{"formula": "ordered PbSe0.5Te0.5", "sg": "Pmc21, No. 26", "case": "(100) plane strained biaxially by +1.5%", "xc": "DFT-PBEsol", "V/N [A^3/atom]": 31.9}
{"formula": "MgSn3O4", "sg": "Amm2, No. 38", "case": "under biaxial strain of +1.6% in the (001) plane, other dimensions fixed", "xc": "PBE+D3(BJ)", "remark": "without LO-TO splitting", "ω_max(Γ) [1/cm]": 540}